Simulation summary

compound, space group, system, theory, remark, result
ordered Ta0.5Nb0.5(100) surface, "Cmmm, no. 65", -, r²SCAN, "on (100), C next to Ta, H to Nb and Ta", r2SCAN CH4(g) dissociative chemisorption barrier 0.624 eV; CH4 dissociation barrier relative to the adsorbed molecule at the r2SCAN level 0.74 eV; ETS for CH4 dissociation in r2SCAN 0.62 eV
Zn2FeInTi2(PO4)6, R3, -, r2SCAN+U, the magnetic order is undecided, "maximum local magnetic moment 4.01 μB; saturation magnetisation μ_0M_s 0.13 T; lowest energy among non-FM spin configurations, referenced to FM 0.0 meV per magnetic atom"
Hg8Cd3FeTe12, P1, (101) surface, r2SCAN+rVV10, may be polar, surface formation energy 0.36 J/m2
LiSc3Te4, "I4/mmm, no. 139", -, r2SCAN+rVV10, -, total magnetic moment per atom 0.00 Bohr magnetons per atom